DFT results

AlInGa2N2As2 in Pm was studied in r2SCAN, where its shortest Ga nearest-neighbour distance equals 1.946 Å and its maximum distance from Ga to its first-shell neighbors equals 2.027 Å.
Within r2SCAN, InGaSSe2 in Cc is found to have a shortest Ga nearest-neighbour distance of 2.210 Å and a maximum distance from Ga to its first-shell neighbors of 2.464 Å.